Computed values

[DFT-HSE06] tetragonal ZnIr3Fe2 (P4/mmm), (110) slab, 7.6 Å thin film (remark: doubtful): work function φ = 4.83 eV